{"compound": "rhombohedral PbLa2SnO6", "space_group": "R3, #146", "method": "SevenNet-l3i5 (machine-learned potential)", "wavenumber of the lowest-lying optical phonon at the Brillouin zone centre (negative if imaginary) [1/cm]": 75.06}
{"compound": "orthorhombic Lu2CoZn4Pb4", "space_group": "Pmm2, #25", "method": "SevenNet-l3i5 (machine-learned potential)", "wavenumber of the lowest-lying optical phonon at the Brillouin zone centre (negative if imaginary) [1/cm]": 27.13}